First-principles data

formula  case  functional  remark  result
amorphous SiO$_{2}$ surface with an OH density of 4.1 nm⁻²  reaction C7H5O2* + H* → PhCOOH at a full inhibitor layer of benzoic acid (bound by PhCOOH + OH* → C7H5O2* + H2O; 3.4 per nm²), simulation cell cross-section 1.45 nm²  rev-vdW-DF2//r2SCAN+rVV10  r2SCAN+rVV10 missed its lab check on layers' densities and losses; one patch of a glass that a learned potential made; the slab has a lower form  energy of reaction to the adsorbed products 0.73 eV; ΔE$_{rxn}$ (separated products) 1.52 eV; ΔE$_{des}$ (gaseous product) 0.79 eV
amorphous HfO2 with 6.7 F per nm²  reaction [C2H6N]* + MoO2Cl2 → Cl* + [C2H6N]MoO2Cl at a full inhibitor layer of (dimethylamino)trimethylsilane (bound by SiMe3(NMe2) + F* → C2H6N* + SiC3H9F; 2.5 per nm²), 1.19 nm² cell  r2SCAN+rVV10  not checked against measurements; one patch of a glass that a learned potential made; the slab has a lower form  ΔE$_{r}$ for forming the adsorbed products from the non-interacting reactants -0.32 eV; reaction energy including product desorption, relative to the separated reactants -0.59 eV
TiN(111) with θ(O) = 1 at the next N sites and θ(H) = 1/3 on top of the O  reaction O-H* + MoO2(acac)2 → O-MoO2(acac)* + Hacac (MoO2(acac)2 = bis(acetylacetonato)dioxomolybdenum), simulation cell cross-section 1.62 nm²  RPBE//r2SCAN+rVV10  not checked against measurements; other bonds change too  reaction energy including product desorption, relative to the separated reactants 0.52 eV